Calculated properties

crystal  symmetry  system  method  mean width of the phonons, as a share of their frequency, in r2SCAN+U with dispersion forces at 300 K [%]  share of the lattice thermal conductivity that is tunnelling between modes at 300 K by the Boltzmann equation in r2SCAN+U [%]
F8GeV  No. 53  temperature: 300  Boltzmann equation in r²SCAN+U+rVV10  3.1  9.99
F6MoNbO2  No. 5  temperature: 300  Boltzmann equation in r²SCAN+U+rVV10  3.1  9.49